First-principles data

Crystal & Space group & System & Method & Result \\
\hline
calcite-type CdCO$_{3}$ & - & - & MS2 & hole mass (harmonic mean over directions) 1.669 m_e \\
CaCd & Pm-3m & on the lattice of SrCd & DFT-r2SCAN & density of states within about 0.2 eV of the Fermi level 0.717 states/eV per atom; mean Fermi velocity 7.140 10⁵ m/s; shear modulus (Hill average) 14.34 GPa; Young's modulus (Hill average) 32.75 GPa; elastic constant C11 28.59 GPa; elastic constant C12 8.57 GPa \\
ScBr3 & Pm-3m & - & DFT-PBEsol & volume 36 Å³ per atom \\
Al$_{5}$Ta$_{3}$ & P4/mmm, tetragonal & - & PW91 & computed band gap 0.0 eV \\